r2SCAN with HSE06 band edges gives H_N in c-boron nitride (remark: such peaks were too low in GaN) a PL band maximum ħω_max for radiative capture of a VBM hole in charge state +1 of 2.17 eV.
HSE06 on r2SCAN geometries gives an O atom (bonded to 3 In at 2.05 to 2.34 Å) in non-crystalline In-Zn oxide of metal composition In:Zn = 2:1 (defect-free quenched configuration #1) (remark: such values missed their lab check; a learned potential made the glass) a ¹⁷O quadrupolar coupling constant C_Q of -4.44 MHz.
r2SCAN+rVV10 predicts that P42/nmc-phase Hf0.5Zr0.5O2 with 6.25% La and 3.12% Ti cation substitution, compensated by vacancies on 1.56% of the O sites (no applied stress, one SQS realization with cell contents Zr15Hf14La2TiO63) (remark: not checked against measurements) has a smallest pseudocubic lattice constant of 5.103 Å, a median of the three pseudocubic lattice parameters of 5.121 Å and a max(a_pc, b_pc, c_pc) of 5.194 Å.
HSE06 on r2SCAN geometries gives a Zn atom (bonded to 3 O at 1.85 to 2.03 Å) in non-crystalline In–Ga–Zn oxide with [In]:[Ga]:[Zn] = 2:2:1 (defect-free quenched configuration #3) (remark: such values missed their lab check; a learned potential made the glass) a C_Q(⁶⁷Zn) of 47.2 MHz.
PBE0-D3(BJ)//ωB97X-D3(BJ) gives the splitting of a free AlF2 molecule into neutral AlF and F fragments (remark: not checked against measurements) a bond dissociation energy D_0 of 4.50 eV.
HSE06 on r2SCAN+rVV10 geometries gives an α-In2Se3 homobilayer in the AbBcA BaCcB configuration with both tetrahedrally coordinated sides at the outer surfaces (out-of-plane pressure of 4 GPa, stacking labeled bottom to top, anions in uppercase) (remark: not checked against measurements; a layer's own planes slip at some shifts, so it may keep its form only by symmetry) an E_VBM − E_vac (top-side vacuum, k at 0.42 of Γ→K) of -5.163 eV, a fraction of the VBM state localized on layer 1 from the bottom of 51 %, a fraction of the VBM state localized on layer 2 from the bottom of 49 %, a conduction band minimum at Γ relative to the top vacuum level of -4.094 eV, a CBM weight on layer 1 from the bottom of 48 % and a CBM weight on layer 2 from the bottom of 52 %.
r2SCAN+rVV10 gives the reaction Mo(CO)6 → Mo(CO)5* + CO on methylated amorphous SiO2 (a model of SiOCH), with 2.8 Si-CH3 and 1.4 OH per nm² (1.45 nm² cell) (remark: one patch of a glass that a learned potential made; the slab may have a lower form) a q_Bader of the reacting O atom at the transition state of -1.68 e, a q_Bader of the reacting Mo atom at the transition state of 1.43 e and a q_Bader of the reacting C atom at the transition state of 1.18 e.
r2SCAN on r2SCAN+rVV10 geometries predicts that a Hf atom (bonded to 4 O, and to W of the surface) of intact adsorbed Hf(OMe)4 on bare W(110) (coverage 0.88 per nm²) has a ground-state q_Bader(Hf) of 2.14 e, a Bader charge on core-ionised Hf, counting the hole's positive charge of 1.81 e and a Bader electron gain ΔN of the adsorbate in response to core ionization (overestimates the transferred charge) of 1.17.
DFT-r2SCAN predicts that interfacial Pd in the Cu(111)/N-TiN(111) coincidence interface (N-terminated TiN) (Cu replaced by a solute atom 0.8 Å from the interface, coverage one solute per 0.66 nm², 4 and 3 surface cells matched, relative rotation 30°, TiN strained -2.4% and -2.4%) (remark: not checked against measurements; an idealized interface, with no sites tried inside the TiN) has an E_seg relative to a substitutional site in bulk Cu (negative if bound) of 0.45 eV.
r2SCAN+rVV10//rev-vdW-DF2 gives *(CH3)3CNH → *(CH3)3CN + *H on Mo3Si(110) (Si-terminated) (remark: not checked against measurements) a ΔE_r (each adsorbed species calculated separately) of 0.26 eV.
r2SCAN+rVV10 gives an orthorhombic (Pca2_1) Hf0.5Zr0.5O2(001) ferroelectric capacitor with Mo(110) electrodes at zero bias (8 cation planes thick, ordered alloy, bcc Mo strained to fit the film, abrupt single-domain model, polarization counted from cubic fluorite, with 1/2 O added and 1/2 H added for each outermost cation at its top interface, polarized toward the top interface) (remark: not checked against measurements) a change in electron barrier height at the top interface relative to the stoichiometric interface of 0.07 eV.
LAK on r2SCAN geometries predicts that heavily doped Ge (Fd-3m) with Bi substituting for 0.781% of the host atoms (3.4×10²⁰ cm⁻³) (neutral dopants in a periodic supercell, undoped r2SCAN lattice parameters, without SOC, CBM taken at L) (remark: not checked against measurements) has a Fermi energy measured from the bottom of the conduction band for rigid filling of the undoped host bands with as many electrons of 0.271 eV and a density of states at E_F with the host bands unperturbed and E_F shifted to give the same electron concentration of 2.1e+21 per eV per cm³.
HISS gives Cl at an interstitial site in low-density amorphous InGaZnO4, ρ = 5.24 g cm⁻³ (relative to ½Cl2 with E_F at the conduction band minimum, for a site whose q = -1 configuration is chloride, Cl bridging two Zn atoms at 2.31 and 2.53 Å) (remark: a learned potential made the glass; not checked against measurements; one site in one model) an E_f (q = -1) of -2.30 eV.
r2SCAN + transition-state theory with r2SCAN vibrations gives scandium trialuminide (space group Pm-3m, No. 221) (Al-rich by 0.2 at.%) (remark: this method missed its lab check on diffusion in compounds; a lower path may exist) an Arrhenius activation energy of the mass-transport diffusion coefficient of complete formula units (not a tracer coefficient) at 300 °C of 3.60 eV, a log10[D_f.u. (cm² s⁻¹)] for net mass transport of complete formula units, not tracer diffusion, at 100 °C of -49.2, a log10[D_f.u. (cm² s⁻¹)] for net mass transport of complete formula units, not tracer diffusion, at 300 °C of -32.2, a log10[D_f.u. (cm² s⁻¹)] for net mass transport of complete formula units, not tracer diffusion, at 400 °C of -27.5, an Arrhenius prefactor of the formula-unit diffusivity for net mass transport, non-tracer of 0.3 cm²/s and a ΔV* for diffusion of whole formula units (net transport, not tracer) of 1.47 atomic volumes.
r2SCAN+rVV10 predicts that the reaction CH3* + H* → CH2* + H2(g) (elimination from an adsorbed fragment; the group's H leaves with the other site's H, and its C atom bonds to that site) at two neighbouring atoms of a step's edge (Si-CH3 and Si-H) on otherwise H-covered 4H-SiC(000-1) with bilayer steps (2.62 nm² cell) has a Bader charge of reacting Si (TS) of 2.76 e and a Bader charge of reacting C (TS) of -1.16 e.
r2SCAN+rVV10 predicts that the etch step (*N)3SiF + HF(g) + H2O(g) → (*N)2SiF2 + *NH + H2O(g) (HF breaking the Si-N back bond, with H2O as the proton's relay) on amorphous Si3N4 with 4.3 F and 4.3 NH per nm² (at the Si that starts bonded to F at 1.58, N at 1.73, N at 1.77 and N at 1.80 Å, whose 1.77 Å bond breaks, 1.16 nm² cell) (remark: not checked against measurements; one patch of a glass that a learned potential made; one site of one small amorphous model; the surface is metastable, as it has a lower form) has a simultaneous adsorption energy of both reactant molecules (below zero when bound) of -1.24 eV and a ΔE_r for the most favorable site identified (isolated reactants → isolated products) of -2.05 eV.
RPBE//rev-vdW-DF2 predicts that the CO adlayer on the Sc/Si-terminated ScSi(010) surface (c < a < b) (in-plane cell area 1.16 nm²) (remark: not checked against measurements; the surface itself rearranges; the program warned about an electronic state) has an average chemisorption or physisorption energy per adsorbate at 13.8 per nm², negative if bound of -0.30 eV.
scalar-relativistic ωB97M-V predicts that a neutral As atom interacting with a neutral Os atom in vacuum (pair energy minus the sum of the isolated-atom energies, lowest state found) (remark: not checked against measurements; lacks spin-orbit coupling, which matters here) has an E_int at R = 1.6 Å of 7.931 eV, an E_int at R = 1.8 Å of 0.005 eV and an E_int at R = 2 Å of -2.415 eV.
optB86b-vdW gives a 3-layer stack of GaSe in AbbA BaaB AbbA stacking (stacking order: bottom → top, anions: uppercase) (remark: not checked against measurements) a Δz between the facing atomic planes of layers 1 and 2 (bottom layer = 1) of 3.239 Å and a Δz between the facing atomic planes of layers 2 and 3 (bottom layer = 1) of 3.239 Å.
ωB97M-V//ωB97X-D3(BJ) predicts that the gas-phase ion-pair formation e⁻ + MoClI → MoI⁺ + Cl⁻ + e⁻ (remark: not checked against measurements) has a thermochemical threshold at 0 K of 8.10 eV.
DFT-r2SCAN gives H_i-Ca_Hf in monoclinic hafnium(IV) oxide (charge -1, C1 symmetry, atom: the defect's H, with 1 O, 1 Ca and 1 Hf as neighbours) a largest eigenvalue of the on-site force-constant matrix (all other atoms held fixed) of 34.9 eV/Å², a self-force constant along the middle principal axis with the rest of the lattice frozen of 5.71 eV/Å², an on-site force constant along the softest direction (all other atoms fixed) of 2.14 eV/Å² and an E_ZP(H) − E_ZP(D) in the harmonic approximation of 90 meV.
scalar-relativistic r2SCAN predicts that a neutral Xe atom interacting with a neutral Hf atom in vacuum (lowest-energy state found, ratio of the interatomic potential to the unscreened nuclear repulsion) (remark: not checked against measurements) has a φ(r = 0.9 Å) of 0.00762, a φ(r = 1 Å) of 0.00549 and a φ(r = 1.1 Å) of 0.00401.
non-spin-polarized r2SCAN+rVV10//rev-vdW-DF2 gives the reaction HI* + O* → OH* + I* on TaSi2(10-12) (remark: the same calculation in rev-vdW-DF2 missed its lab check; these minima needn't be the lowest) a forward activation energy from the local minimum immediately preceding the transition state of 0.078 eV and a reverse reaction barrier, E_b,rev, from the minimum reached by downhill relaxation from the TS to the product side of 0.450 eV.
DFT-r2SCAN gives the noncentrosymmetric orthorhombic Pca2₁ polymorph of Hf0.5Zr0.5O2 ((111) epitaxial film, -2% biaxial strain, alloy modeled by one Hf16Zr16O64 SQS) (remark: not checked against measurements) a ⟨ε^S⟩, static relative permittivity of 22.4, a low-frequency dielectric constant along the growth direction at constant strain of 23.8, a direction-averaged optical permittivity of 4.89, a static dielectric constant for E ∥ a (long axis), clamped cell of 19.5, an ε_22^S (static) of 24.0 and a static dielectric tensor component ε_33 at fixed strain, with 3 along the polar axis c of 23.6.